Calculated properties

When LaMn2SiC (space group Cmcm, orthorhombic) is calculated with DFT-r2SCAN, the centroid of the occupied Si 3p PDOS (EF = 0) is -2.98 eV, the per-atom electron population of the occupied C(2p) states is 3.3 and the centroid of the occupied C 2p PDOS (EF = 0) is -3.14 eV.